Q: What does PBEsol at r2SCAN's lattice give for S_C in 4H-carborundum (polytype 4H, total charge Q = +2, local symmetry C_3v)?
A: The ⟨d(S–Si)⟩ over 4 Si neighbors of the defect S is 2.183 angstrom.